DFT results

1. antiparallel bilayer SnS$_2$ with AbC AcB stacking, anions in capital letters, lowest plane first, gate-doped equally from both sides, carrier distribution at 300 K, atoms not allowed to move: DFT-LDA (remark: not checked against measurements) carrier density in layer 1 from the bottom normalized to the total of 3×10¹³ holes/cm² 0.53, carrier density in layer 2 from the bottom normalized to the total of 3×10¹³ holes/cm² 0.47, carrier density in layer 1 from the bottom normalized to the total of 1×10¹³ holes/cm² 0.55, carrier density in layer 2 from the bottom normalized to the total of 1×10¹³ holes/cm² 0.45, carrier density in layer 1 from the bottom normalized to the total of 0.3×10¹³ holes/cm² 0.57, carrier density in layer 2 from the bottom normalized to the total of 0.3×10¹³ holes/cm² 0.43
2. a 4-layer stack of WSe2 in AbA BcB AbA BcB stacking, sites lettered from the bottom, anions in capitals, doped by two symmetric gates, carriers at 300 K, atoms held fixed: r2SCAN+rVV10 (remark: not checked against measurements) carrier density in layer 1 from the bottom normalized to the total of 3×10¹³ holes/cm² 0.19, carrier density in layer 2 from the bottom normalized to the total of 3×10¹³ holes/cm² 0.32, carrier density in layer 3 from the bottom normalized to the total of 3×10¹³ holes/cm² 0.28, carrier density in layer 4 from the bottom normalized to the total of 3×10¹³ holes/cm² 0.22, carrier density in layer 1 from the bottom normalized to the total of 1×10¹³ holes/cm² 0.12, carrier density in layer 2 from the bottom normalized to the total of 1×10¹³ holes/cm² 0.40
3. few-layer H-MoTe$_2$ (3 layers, AbA CaC AbA stacking order), anions in capital letters, lowest plane first, gate-doped equally from both sides, carrier distribution at 300 K, atoms not allowed to move: rev-vdW-DF2 (remark: not checked against measurements) carrier density in layer 1 from the bottom normalized to the total of 3×10¹³ holes/cm² 0.37, carrier density in layer 2 from the bottom normalized to the total of 3×10¹³ holes/cm² 0.27, carrier density in layer 3 from the bottom normalized to the total of 3×10¹³ holes/cm² 0.37, carrier density in layer 1 from the bottom normalized to the total of 1×10¹³ holes/cm² 0.33, carrier density in layer 2 from the bottom normalized to the total of 1×10¹³ holes/cm² 0.35, carrier density in layer 3 from the bottom normalized to the total of 1×10¹³ holes/cm² 0.33
4. a 3-layer stack of WS2 in AbA CaC AbA stacking, sites lettered from the bottom, anions in capitals, doped by two symmetric gates, carriers at 300 K, atoms held fixed: rev-vdW-DF2 (remark: not checked against measurements) carrier density in layer 1 from the bottom normalized to the total of 3×10¹³ holes/cm² 0.26, carrier density in layer 2 from the bottom normalized to the total of 3×10¹³ holes/cm² 0.49, carrier density in layer 3 from the bottom normalized to the total of 3×10¹³ holes/cm² 0.26, carrier density in layer 1 from the bottom normalized to the total of 1×10¹³ holes/cm² 0.23, carrier density in layer 2 from the bottom normalized to the total of 1×10¹³ holes/cm² 0.53, carrier density in layer 3 from the bottom normalized to the total of 1×10¹³ holes/cm² 0.23
5. few-layer MoSe$_2$ (N = 3, stacking order AbA BcB AbA), anions in capital letters, lowest plane first, gate-doped equally from both sides, carrier distribution at 300 K, atoms not allowed to move: rev-vdW-DF2 (remark: not checked against measurements) carrier density in layer 1 from the bottom normalized to the total of 3×10¹³ holes/cm² 0.22, carrier density in layer 2 from the bottom normalized to the total of 3×10¹³ holes/cm² 0.56, carrier density in layer 3 from the bottom normalized to the total of 3×10¹³ holes/cm² 0.22, carrier density in layer 1 from the bottom normalized to the total of 1×10¹³ holes/cm² 0.20, carrier density in layer 2 from the bottom normalized to the total of 1×10¹³ holes/cm² 0.60, carrier density in layer 3 from the bottom normalized to the total of 1×10¹³ holes/cm² 0.20
6. 3-layer stack of BN in Ab Bc Ab stacking, anions in capital letters, lowest plane first, gate-doped equally from both sides, carrier distribution at 300 K, atoms not allowed to move: DFT-LDA (remark: not checked against measurements) carrier density in layer 1 from the bottom normalized to the total of 3×10¹³ holes/cm² 0.46, carrier density in layer 2 from the bottom normalized to the total of 3×10¹³ holes/cm² 0.07, carrier density in layer 3 from the bottom normalized to the total of 3×10¹³ holes/cm² 0.46, carrier density in layer 1 from the bottom normalized to the total of 1×10¹³ holes/cm² 0.46, carrier density in layer 2 from the bottom normalized to the total of 1×10¹³ holes/cm² 0.07, carrier density in layer 3 from the bottom normalized to the total of 1×10¹³ holes/cm² 0.46
7. 180°-twisted bilayer with a lower WSe$_2$ layer on AbA sites and an upper MoSe$_2$ layer on BaB sites, sites labeled bottom to top, uppercase for anions, layers strained to the same lattice parameter, carriers induced equally by top and bottom gates, Fermi-Dirac occupations at 300 K, frozen geometry: rev-vdW-DF2 with spin-orbit coupling (remark: not checked against measurements) carrier density in layer 1 from the bottom normalized to the total of 3×10¹³ holes/cm² 0.79, carrier density in layer 2 from the bottom normalized to the total of 3×10¹³ holes/cm² 0.21, carrier density in layer 1 from the bottom normalized to the total of 1×10¹³ holes/cm² 0.94, carrier density in layer 2 from the bottom normalized to the total of 1×10¹³ holes/cm² 0.06, carrier density in layer 1 from the bottom normalized to the total of 0.3×10¹³ holes/cm² 0.97, carrier density in layer 2 from the bottom normalized to the total of 0.3×10¹³ holes/cm² 0.03
8. a bilayer of MoSSe (Se-Mo-S from the bottom) on MoSSe (S-Mo-Se from the bottom) in AbA BcB stacking, sites lettered from the bottom, anions in capitals, doped by two symmetric gates, carriers at 300 K, atoms held fixed: rev-vdW-DF2 (remark: not checked against measurements) carrier density in layer 1 from the bottom normalized to the total of 3×10¹³ holes/cm² 0.46, carrier density in layer 2 from the bottom normalized to the total of 3×10¹³ holes/cm² 0.54, carrier density in layer 1 from the bottom normalized to the total of 1×10¹³ holes/cm² 0.45, carrier density in layer 2 from the bottom normalized to the total of 1×10¹³ holes/cm² 0.55, carrier density in layer 1 from the bottom normalized to the total of 0.3×10¹³ holes/cm² 0.45, carrier density in layer 2 from the bottom normalized to the total of 0.3×10¹³ holes/cm² 0.55
9. a 3-layer stack of MoS2 in AbA CaC AbA stacking, sites lettered from the bottom, anions in capitals, doped by two symmetric gates, carriers at 300 K, atoms held fixed: rev-vdW-DF2 with spin-orbit coupling (remark: not checked against measurements) carrier density in layer 1 from the bottom normalized to the total of 3×10¹³ holes/cm² 0.25, carrier density in layer 2 from the bottom normalized to the total of 3×10¹³ holes/cm² 0.50, carrier density in layer 3 from the bottom normalized to the total of 3×10¹³ holes/cm² 0.25, carrier density in layer 1 from the bottom normalized to the total of 1×10¹³ holes/cm² 0.23, carrier density in layer 2 from the bottom normalized to the total of 1×10¹³ holes/cm² 0.54, carrier density in layer 3 from the bottom normalized to the total of 1×10¹³ holes/cm² 0.23